First-principles data

r2SCANh run on Ca8Ge7VO24 (space group P-1) finished: calculated density = 5.09 g cm⁻³, energy above the convex hull of competing phases = 56 meV atom⁻¹
r2SCAN+rVV10 run on NiSnCl₆ (space group #163) finished: calculated density = 3.41 g cm⁻³, energy above the convex hull of competing phases = -34 meV atom⁻¹, cohesive energy = 3.23 eV/atom
PBEsol run on Pr₂Ni₃Ge₅ (space group #72) finished: calculated density = 8.08 g cm⁻³, energy above the convex hull of competing phases = -3 meV atom⁻¹, electronic density of states at the Fermi level N(EF) = 0.31 per eV per atom
r²SCAN run on Mg₃CdS₄ (space group #31) finished: calculated density = 2.79 g cm⁻³, energy above the convex hull of competing phases = 17 meV atom⁻¹, cohesive energy = 3.70 eV/atom
r²SCAN run on Nb₅Pd₄P₄ (space group #87) finished: calculated density = 8.62 g cm⁻³, energy above the convex hull of competing phases = 18 meV atom⁻¹, cohesive energy = 5.60 eV/atom, electronic density of states at the Fermi level N(EF) = 0.41 per eV per atom
r2SCAN+U run on MnTi7Si8O28 (space group P1) finished: calculated density = 3.62 g cm⁻³, energy above the convex hull of competing phases = 8 meV atom⁻¹
r2SCAN+rVV10 run on La₃SiBr₃ (space group #221) finished: calculated density = 5.05 g cm⁻³, energy above the convex hull of competing phases = 63 meV atom⁻¹, cohesive energy = 4.79 eV/atom, electronic density of states at the Fermi level N(EF) = 0.40 per eV per atom
r2SCAN+rVV10 run on SrNi₂As₂ (space group #139) finished: calculated density = 6.60 g cm⁻³, energy above the convex hull of competing phases = -8 meV atom⁻¹, cohesive energy = 4.32 eV/atom, electronic density of states at the Fermi level N(EF) = 0.63 per eV per atom
r²SCAN run on Nb2B5 (space group C2/c) finished: calculated density = 6.39 g cm⁻³, energy above the convex hull of competing phases = 80 meV atom⁻¹, cohesive energy = 6.86 eV/atom, electronic density of states at the Fermi level N(EF) = 0.26 per eV per atom
r²SCAN run on M-type LuTaO4 (space group C2/c) finished: calculated density = 9.82 g cm⁻³, energy above the convex hull of competing phases = -60 meV atom⁻¹, cohesive energy = 7.46 eV/atom; vs lab value: LuTaO4 (phase not stated): density 9.75 g/cm³
r²SCAN run on La2NiZn (space group P21/m) finished: calculated density = 6.57 g cm⁻³, energy above the convex hull of competing phases = 19 meV atom⁻¹, cohesive energy = 3.78 eV/atom, electronic density of states at the Fermi level N(EF) = 0.69 per eV per atom
r²SCAN run on LiZnPS₄ (space group #82) finished: calculated density = 2.57 g cm⁻³, energy above the convex hull of competing phases = -11 meV atom⁻¹, cohesive energy = 3.39 eV/atom